r2SCAN + Boltzmann transport with a constant mean free path gives barium (Cmcm, #63) (crystal structure from r2SCAN, cell edges a, c, b in order of increasing length) (remark: not checked against measurements; the structure isn't fully relaxed; the lattice has imaginary phonons at 295 K in one or more functionals) an orbital magnetoresistance with the field perpendicular to the current (three-axis average, field × mean free path = 100 T nm) of 2.2 %, an orbital magnetoresistance with the field perpendicular to the current (three-axis average, field × mean free path = 1000 T nm) of 71 %, an orbital LMR at B × MFP = 100 T nm (mean of three axes) of 0.57 % and an orbital LMR at B × MFP = 1000 T nm (mean of three axes) of 12 %. r²SCAN gives Sm-doped orthorhombic Pbcn HfO$_2$ with 6.25% of cation sites doped and charge-compensating O vacancies on 1.56% of O sites (no applied stress, one SQS realization with cell contents Hf$_{30}$Sm$_2$O$_{63}$) (remark: not checked against measurements) a min(a$_{pc}$, b$_{pc}$, c$_{pc}$) of 4.969 Å, a second-longest pseudocubic lattice parameter of 5.238 Å and a max(a$_{pc}$, b$_{pc}$, c$_{pc}$) of 5.710 Å. rev-vdW-DF2 gives the Al(CH$_3$CH(CH$_2$)CH$_3$)I fragment adsorbed on the (111) surface of Al$_3$Sc terminated by both aluminum and scandium a shortest bond between an Al atom of the adsorbate and an Al atom of the surface of 2.63 Å, a closest Al(ads)–Sc(surf) contact of 3.08 Å, a closest I(ads)–Sc(surf) contact of 2.97 Å, a d_Al–C of the adsorbed species of 1.99 Å, a longest C-C bond length in the adsorbate of 1.54 Å and a d_Al–I of the adsorbed species of 2.73 Å. a collision-limit estimate on ωB97M-V//PBE0-D3(BJ) gives the gas-phase reaction YCp3(NHMe2) → YCp3 + HNMe2 (remark: not checked against measurements) a log10 of an upper bound on the high-pressure rate constant in s⁻¹ at 200 °C of 9.8, a log10 of an upper bound on the high-pressure rate constant in s⁻¹ at 300 °C of 11.3 and a log10 of an upper bound on the high-pressure rate constant in s⁻¹ at 400 °C of 12.3. scalar-relativistic r2SCAN gives an isolated pair of neutral P and Pd atoms (lowest electronic state found) a ΔE from the lowest to the next-lowest electronic configuration found at R = 1.8 Å of 0.07 eV and a ΔE from the lowest to the next-lowest electronic configuration found at R = 2 Å of 0.21 eV. r2SCAN molecular dynamics gives the recoil ejection of Cl from the surface of (110) surface of tungsten, initially bare, with 1.2 chlorine atoms added per square nanometer (outward normal impulse on an outermost chlorine atom bound to the surface via 3 tungsten neighbors, recoil energy 4.43 eV, one trajectory in a 0.85 nm² simulation cell at 0 K) a potential energy change at 10.55 fs of 0.63 eV, a potential energy change at 23.26 fs of 1.69 eV, a potential energy change at 38.57 fs of 2.58 eV, a potential energy change at 54.12 fs of 3.12 eV, a potential energy change at 77.09 fs of 3.54 eV and a potential energy change at 103.72 fs of 3.73 eV. GGA-PBEsol predicts that layered hexagonal (held flat) Al0.83Sc0.17N with compensating vacancies on 4.17% of the cation sites and compensating vacancies on 4.17% of the N sites (no applied stress, one SQS realization with cell contents Al$_{38}$Sc$_8$N$_{46}$) (remark: not checked against measurements) has an energy difference from the wurtzite phase, E − E$_{wurtzite}$ of 48.8 meV per formula unit. LC-ωPBE-D3(BJ)/SMD//B3LYP-D4 predicts that the aqueous cleavage of the Si-Si bond of SiH2-SiH2 in the ring SiH2(SiH2)4 (a cluster model of amorphous silicon) by F⁻ (3 added explicit waters, c(etchant) = 1 mol/L, along the associative path) (remark: this method missed its lab check) has a ΔG of the product complex vs. separated reactants (25 °C) of -23.5 kJ/mol. r2SCAN+rVV10//rev-vdW-DF2 gives the reaction CH3C(CH)CHC(C)CH2* → CH3C(C)CHC(C)CH2* + H* on Ru(10-15) (remark: not checked against measurements) a ΔE$_{rxn}$ (species adsorbed separately) of -1.08 eV. transition-state theory on rev-vdW-DF2//r2SCAN+rVV10 (no better than guessing on published processes) predicts that the initial uptake of (1-ethyl-1,4-cyclohexadiene)(ethylbenzene)ruthenium after the inhibitor pyridine (100 Pa; a full layer wherever it stays) on adsorbate-free TiN(100) paired with non-crystalline SiO$_2$ bearing 4.1 OH per square nanometre (p$_{precursor}$ = 10 Pa) (remark: this method missed its lab check on sticking probabilities; first steps on ideal surfaces, not a film's selectivity; one patch of a glass that a learned potential made; the limits are for a further step that takes 1 s or no time; the reference surface relaxed to a lower form; the slab has a lower form; this approach missed its lab check on selectivity; uptake on SiO2 is rough; uptake on TiN(100) may be too low) has a log₁₀ of uptake rate on TiN(100) over SiO$_2$ (lower limit, 150 °C) of -73.6, a log₁₀ of uptake rate on TiN(100) over SiO$_2$ (lower limit, 250 °C) of -59.5, a log₁₀ of uptake rate on TiN(100) over SiO$_2$ (lower limit, 350 °C) of -49.8, an upper limit of the common logarithm of the ratio of the uptake rate on the (100) surface of TiN to that on SiO$_2$ at 150 °C of -67.5, an upper limit of the common logarithm of the ratio of the uptake rate on the (100) surface of TiN to that on SiO$_2$ at 250 °C of -51.7 and an upper limit of the common logarithm of the ratio of the uptake rate on the (100) surface of TiN to that on SiO$_2$ at 350 °C of -42.6. r2SCAN with a full core hole gives an O atom (neighbours Zn at 1.93 Å (which has 4 O), In at 2.07 Å (5 O), In at 2.12 Å (5 O)) in non-crystalline In–Ga–Zn oxide with [In]:[Ga]:[Zn] = 5:1:6 (quenched, defect-free, sample ID 4, 1 eV broadening applied, energy calibrant: measured ZnO peak) (remark: such values missed their lab check; a learned potential made the glass) an O K-edge absorption threshold (taken at a cross-section of 0.25 Mb) of 531.37 eV, a centre of gravity of the oxygen K-edge X-ray absorption spectrum over 528–548 eV of 538.38 eV, an O K-edge XAS peak position (1st of 3 peaks) of 533.2 eV, an O K-edge XAS peak position (peak 2 of 3) of 537.5 eV and an O K-edge photoabsorption peak location (no. 3 of 3) of 546.0 eV. dielectric-dependent range-separated hybrid r2SCAN gives an adatom of Sb on free-standing monolayer 1T-HfSe2 (remark: depends on the cell's size; such values missed their lab check) an E(-/0) - E$_{VBM}$ of 1.70 eV, an E$_{CBM}$ - E(-/0) of 0.36 eV and a vacuum-referenced (0/-1) charge transition level of -4.80 eV. CCSD(T)//ωB97X-D3(BJ) gives the gas-phase silylation Al(CH3)2Cl + Si2H6 → Al(SiH3)(CH3)Cl + SiH3CH3 (remark: not checked against measurements) a ΔH‡(298 K) relative to separated reactants on the singlet surface of 145.4 kJ/mol. r2SCAN+rVV10//rev-vdW-DF2 gives the reaction tmm* → CH2C(CH)CH2* + H* on Al-terminated θ-CuAl2(001) (tmm: trimethylenemethane) (remark: the same calculation in rev-vdW-DF2 missed its lab check; the surface itself rearranges) a forward activation barrier from the adsorbed reactant of 2.06 eV. r²SCAN predicts that an O atom (bonded to 1 In, 1 Ga and 1 Zn; 2.77 Å from the defect) at interstitial H (charge -1; as H on metal; nearest metals Zn at 1.6 Å, In at 1.8 Å, Ga at 2.5 Å, Zn at 3.0 Å and In at 3.2 Å) in amorphous InGaZnO$_4$ cooled from the melt at 270 K/ps (remark: not checked against measurements; a learned potential made the glass; usually not the lowest form at this charge; without the cell's charged background, about 0.2 eV higher per unit of positive charge; with the core hole its sign may differ) has an initial-state O 1s core-level shift (CLS) from the mean O binding energy in the defect-free film of -0.63 eV and an initial-state O 1s core-level binding energy shift relative to the same atom in the defect-free structure of -0.36 eV. ωB97M-V//ωB97X-D3(BJ) gives the removal of one hydrogen atom from an isolated ZnH(OH) molecule to leave Zn(OH) (remark: not checked against measurements) an energy required to break the bond at T = 0 K of 3.50 eV. DD-r2SCAN gives the point defect Bi$_{\mathrm{Si}}$ in beta-silicon nitride (total magnetic moment 0 μB for q = +1 and 1 μB for q = 0) (remark: one charge is never the lowest (negative U); such barriers missed their lab check, and real ones can be far lower) a classical h⁺ capture barrier (CCD curve crossing, q$_{initial}$ = 0) of 1.06 eV and a ΔE$_b$ for h⁺ capture (Marcus), initial charge state 0 of 0.82 eV. RPBE + transition-state theory with a kT/h prefactor predicts that regular hafnium-oxygen bond near the interface of amorphous HfO$_2$ on amorphous In$_3$GaZn$_2$O$_8$ (0.8 Å into the amorphous HfO2 from interface 1, total charge 0, reaction: Hf-O + H2 → Hf-H + H-O) (remark: one path at one site in one model; not checked against measurements) has a log10 of the forward rate constant (s⁻¹) from the ZPE-corrected barrier at 125 °C of 6.0, a log10 of the forward rate constant (s⁻¹) from the ZPE-corrected barrier at 400 °C of 9.1, a log10 of the ZPE-corrected reverse rate constant in s⁻¹ at 125 °C of 7.7 and a log10 of the ZPE-corrected reverse rate constant in s⁻¹ at 400 °C of 10.0. r²SCAN predicts that B migration by the interstitial mechanism in anatase TiO2 (I41/amd) (path: the lowest for long-range travel, charge +3) (remark: not checked against measurements) has a migration barrier E$_m$ of 1.16 eV, a pressure derivative of the migration barrier, dE_m/dP of 2.1 Å3, a ∂E$_m$/∂ε$_{biax}$ in the (001) plane, tensile strain positive of -69 meV/%, a minimum strain derivative of the migration barrier over orientations, uniaxial stress along [100] (tensile strain positive) of -34 meV/% and a (∂E$_m$/∂ε)_max over orientations, uniaxial stress along [100], tension positive of -21 meV/%. harmonic transition-state theory on RPBE//rev-vdW-DF2 predicts that Ir(CH$_2$CHCH)(ads) → Ir(ads) + CH$_2$CHCH(ads) on IrSi(011) (Si termination, axis order b < a < c) (remark: the surface itself rearranges) has a lg(k$_{fwd}$/s⁻¹) at 200 °C of 1.3, a lg(k$_{fwd}$/s⁻¹) at 300 °C of 3.3, a lg(k$_{fwd}$/s⁻¹) at 400 °C of 4.8 and a log10 of the reverse reaction rate per site in s⁻¹ at unit coverages and 300 °C of 5.9. optB88-vdW//rev-vdW-DF2 gives the reaction HCOOH* + Cl* → HCOO* + HCl* on Rh(111) (remark: the same calculation in rev-vdW-DF2 missed its lab check) an activation energy E$_a$ (reference: reactants adsorbed separately) of 0.84 eV. PBE0-D4//rev-vdW-DF2 predicts that solid Ir(C12H21Si)(C2H4)2 (C12H21Si has SMILES Cc1c(C)c([Si](C)(C)C)[c-](C)c1C) (molecular crystal, space group P-1, 2 formula units per primitive cell, hypothetical packing copied from the Rh analogue) (remark: the same calculation in rev-vdW-DF2 missed its lab check on differences between like compounds) has a static sublimation energy without vibrational contributions of 101.0 kJ/mol, an estimated sublimation enthalpy ΔH$_{sub}$ at 298 K (static ΔE$_{sub}$ − 2RT) of 96.0 kJ/mol and a D4 dispersion correction to the static sublimation energy of 115.5 kJ/mol. optB88-vdW//r2SCAN+rVV10 predicts that an inhibitor layer of butanal (bound by butanal → C4H7O* + H*) on clean C54-TiSi$_2$(001) (1.57 nm² surface unit cell) (remark: r2SCAN+rVV10 missed its lab check on layers' densities and losses; its electronic state is in doubt; the slab has a lower form) has an incremental reaction energy per molecule from 0 to 0.6 molecules per nm² of -1.85 eV and an incremental reaction energy per molecule from 0.6 to 1.3 molecules per nm² of -2.15 eV. r2SCAN ΔSCF on r2SCAN+rVV10 geometries predicts that an N atom (bonded to H and 2 C, and to Ir of the surface) of intact adsorbed HNMe2 on clean Ir(111) surface (0.98 nm⁻² coverage) (remark: not checked against measurements) has a core-level N 1s binding-energy shift (relative to N bonded to H and 2 C in gaseous HNMe2, after adding the adsorbate-free surface's work function) of 0.62 eV, an initial-state part of the N 1s shift (relative to N bonded to H and 2 C in gaseous HNMe2, after adding the adsorbate-free surface's work function) of 3.79 eV and a final-state (screening) part of the N 1s shift (relative to N bonded to H and 2 C in gaseous HNMe2, after adding the adsorbate-free surface's work function) of -3.17 eV.